Simulation summary

formula; space group; functional; result
La₆As₃SeS₂; C2/m; r²SCAN+rVV10; "plasma frequency 3.97 eV; rms Fermi velocity 6.78 ×10⁵ m/s; resistivity times mean free path 21.9 ×10⁻¹⁶ Ω m²; lowest plasma frequency 3.81 eV; highest plasma frequency 4.22 eV; resistivity times mean free path along best axis 19.8 ×10⁻¹⁶ Ω m²"
ScPt₂In; P4/mmm; r²SCAN; "reflectance (450 nm) 48 %; reflectance (550 nm) 55 %; reflectance (633 nm) 58 %; reflectance (650 nm) 58 %"
La₃Cu₃Al₈; Immm; r²SCAN; "colour CIELAB (L*) 82; colour CIELAB (a*) 1; colour CIELAB (b*) -2; colour CIELAB (C*) 2"
LT-zirconium(IV) molybdate; -; r²SCAN; distance to the next valence band 0.00 eV
Ti₂Mo₅; R3̄m; r²SCAN; "nearest neighbours (Mo–Mo) 2.66 Å; nearest neighbours (Ti–Mo) 2.70 Å"
Rb2LiPbCl5; Cmc21; r²SCAN+rVV10; "electrons per atom (filled shells, Rb 4p) 6.0; band centre from the valence band top (filled shells, Rb 4p) -8.63 eV; electrons per atom (filled shells, Pb 6s) 2.0; band centre from the valence band top (filled shells, Pb 6s) -5.79 eV; electrons per atom (filled shells, Pb 6p) 1.3; electrons per atom (filled shells, Cl 3p) 5.7"
Zr₃RhPt₂In₂Al; Amm2; r²SCAN; formation energy -0.95 eV/atom
Nb₂S₃; C2/m; r²SCAN; "plasma frequency 1.85 eV; rms Fermi velocity 2.67 ×10⁵ m/s; resistivity times mean free path 43.8 ×10⁻¹⁶ Ω m²; lowest plasma frequency 1.17 eV; highest plasma frequency 2.20 eV; resistivity times mean free path along best axis 32.3 ×10⁻¹⁶ Ω m²"
C₄₀H₂₆Br₂; C2; r²SCAN+rVV10; "electron mass (along b) 2.2 m_e; electron mass (along a) 8.8 m_e"
Zr₂MnAu; P4/mmm; r²SCAN; "colour CIELAB (L*) 80; colour CIELAB (a*) -1; colour CIELAB (b*) 10; colour CIELAB (C*) 10"
Sr2ZnTe3; Pnma; r²SCAN+rVV10; "energy above hull 68 meV/atom; cohesive energy 3.65 eV/atom; density 5.32 g/cm³; formation energy with spin-orbit coupling -1.462 eV/atom"
LaRhPdSn₂; P4/nmm; r²SCAN; "field gradient Vzz (Pd) -1.48 ×10²¹ V/m²; field gradient's asymmetry (Pd) 0.00; quadrupole coupling size (Pd) 23.6 MHz; highest NQR line (Pd) 7.07 MHz"